Computed values

At the r2SCAN level, ScPtSi [Pnma, No. 62] shows a crystallographic density Dx of 8.96 g/cm³, a ΔE vs. competing phases of -56 meV per atom, a cohesion energy of 6.06 eV per atom and an electronic density of states at the Fermi level N(EF) of 0.36 per eV per atom.
According to r2SCAN, Mg4Ga2N [I41/amd] has a crystallographic density Dx of 3.69 g/cm³, a ΔE vs. competing phases of -2 meV per atom, a cohesion energy of 2.91 eV per atom and an electronic density of states at the Fermi level N(EF) of 0.11 per eV per atom.